1. the gas-phase dissociative ionization e⁻ + TiCpF3 → TiF3 + Cp⁺ + 2 e⁻: ωB97M-V//ωB97X-D3(BJ) (remark: not checked against measurements) thermochemical threshold energy at 0 K 11.30 eV